Calculated properties

We ran PBEsol+SOC on the (110) surface of TiTa2 (I4/mmm) (11.6 Å film) and found that its E_vac − EF is 4.77 eV. When a (100)-oriented film of W5Mo4 (thickness of about 9 Å, with substitution of the outermost W by Ta) is calculated with BLYP, the E_vac − EF is 3.20 eV. When the Hf2ZrTiN2 (010) surface (Amm2, orthorhombic) (t_film = 3.7 Å) is calculated with r2SCAN+SOC, the E_vac − EF is 3.77 eV. We ran MS1 on the Hf2Pt2GaBi (110) surface (I-42d, tetragonal) (t_film = 6.7 Å) and found that its E_vac − EF is 4.14 eV. When the (100) surface of RhAu4 (I4/m) (9.5 Å film) is calculated with PBEsol, the E_vac − EF is 5.33 eV. When the (001) surface of U2RhC2 (I4/mmm) (18.5 Å film) is calculated with optB86b-vdW, the E_vac − EF is 3.27 eV. We ran PBEsol on the CoPd4Al5 (101) surface (P4/mmm, tetragonal) (t_film = 5.8 Å) and found that its E_vac − EF is 4.26 eV. When the fcc cobalt (111) surface (t_film = 10.0 Å) is calculated with MVS (remark: doubtful), the E_vac − EF is 5.02 eV. In experiments on Co (fcc, Fm-3m), the work function is 5 eV. When the (100) surface of Zr4PtCu (I422) (13.3 Å film) is calculated with optPBE-vdW, the E_vac − EF is 3.48 eV. When the (11-20) surface of Mg4RhAu2Ag (R-3m) (11.3 Å film) is calculated with r2SCAN, the E_vac − EF is 4.14 eV. When the HfIrSn (110) surface (F-43m, cubic) (t_film = 6.7 Å) is calculated with r2SCAN+SOC, the E_vac − EF is 4.20 eV. We ran PBEsol on the NiAl2 (100) surface (I4/mmm, tetragonal) (t_film = 6.0 Å) and found that its E_vac − EF is 4.52 eV. When the (10-10) surface of Pt2Ag (P-3m1) (11.9 Å film) is calculated with HSE06, the E_vac − EF is 5.11 eV. We ran HSE06 on a (10-10)-oriented film of Ti3Ni3GeSi2 (film thickness ~10 Å, plane indexed on the ordered lattice) and found that its E_vac − EF is 3.60 eV. We ran HSE06 on a (100) film of TiIrAu (about 13 Å thick (on the ordered crystal's own axes), with Cu for the outermost Au) and found that its E_vac − EF is 4.49 eV. We ran r2SCAN on the Pd5Zn6 (010) surface (C2/m, monoclinic) (t_film = 12.8 Å) and found that its E_vac − EF is 4.51 eV.